Within r2SCAN+SOC, monoclinic Bi1 Sb1 Sc3 Te1 (P2/m) (1 + 1 superlattice) is found to have a calculated energy gap of 0.00 eV.

trigonal Cu2 Ge1 Zn2 (P3̄m1) was studied in RPA@r2SCAN, where its E_form equals 0.00 eV/atom.